At the optB88-vdW level, CaCuBiTe3 in P21/m, monoclinic (remark: doubtful) shows an electron effective mass m* of 0.31 m₀.

At the DFT (r2SCAN) level, Al3PAsSb in C222, orthorhombic (-1% uniaxial strain along [010]) shows a strain energy of 0.559 meV per atom and an axial stress under uniaxial loading (tensile positive) of -0.733 GPa.

At the hybrid DFT (HSE06) level, ZrTiSi in I4/mmm, tetragonal (+2.4% biaxial strain in the (001) plane) shows a DOS within ~0.2 eV of EF of 0.766 states/eV per atom, a strain energy of 15.80 meV per atom and a half-trace of the in-plane stress tensor (compression negative) of 5.759 GPa.

At the DFT (r2SCAN) level, PdIn2 in R-3m, rhombohedral (remark: doubtful: the cell is unstable against strain in DFT) shows a second-order elastic constant C11 of 66.56 GPa, a second-order elastic constant C12 of 60.24 GPa, a second-order elastic constant C13 of 62.94 GPa, a second-order elastic constant C33 of 129.9 GPa and a second-order elastic constant C44 of -20.23 GPa.

At the DFT (r2SCAN) level, AlN in P63/mmc, hexagonal shows a lowest optical phonon frequency at Γ (imaginary shown as negative) of 197.9 cm^-1, a mean κ_lat (T = 300 K) of 52.45 W/(m K), a κ_lat ⊥ c at 300 K of 38.96 W/(m K), a lattice thermal conductivity in the c direction at 300 K of 79.45 W/(m K) and an orientation-averaged phonon thermal conductivity at 300 K for isotopically pure material of 52.48 W/(m K). In experiments on AlN (P63mc), the thermal conductivity is 250 W/(m K) (ceramic) and the thermal conductivity is 2.5 W/(cm K) (single crystal, 300 K, grown by sublimation). In experiments on AlN (phase not stated), the thermal conductivity is 180 W/(m K) (ceramic, sintered with 8% Y2O3, yttrium aluminate second phase).

According to DFT-PBEsol, Ba2SrSb2 in P-3m1, trigonal has a second-order elastic constant C33 of 45.90 GPa, a second-order elastic constant C44 of 15.03 GPa, a ν (Hill average) of 0.313, a polycrystalline P-wave velocity of 3.054 km s⁻¹, a transverse sound velocity vt of the polycrystalline aggregate of 1.593 km s⁻¹ and an elastic Debye temperature θD of 153.9 K.

At the hybrid DFT (HSE06) level, SrPdSi in P63/mmc shows an atomic volume of 23.8 Å³ per atom.

According to DFT-PBEsol, Mo3CuAl4 in P4/mmm, tetragonal has a DOS within ~0.2 eV of EF of 0.622 states/eV per atom.